1. monoclinic Dy2O3 in C2/m, interstitial As: DFT-r2SCAN (remark: 4f moments left out) relaxation volume of one As interstitial 26.3 Å³, M_tot(host cell + one As atom) − M_tot(host cell) 1 μ_B
2. MoRu3 in P-6m2, interstitial As: DFT-r2SCAN relaxation volume of one As interstitial 23.4 Å³, M_tot(host cell + one As atom) − M_tot(host cell) 0.00 μ_B